First-principles data

rev-vdW-DF2 gives O3 on unpassivated, bare Cu(100) (coverage 0.99 per nm², intact) (remark: at best metastable, as a reacted form is lower in r2SCAN+rVV10) a shortest bond length between an O atom of the adsorbate and an Cu atom of the surface of 1.97 angstrom.